DFT results

| formula | symmetry | theory | mass density [g cm⁻³] | decomposition energy (negative if stable) [meV per atom] | cohesive energy per atom [eV per atom] |
|---|---|---|---|---|---|
| cubic Ra2AlNbO6 | Fm-3m, #225 | r²SCAN | 8.35 | 85 | 6.06 |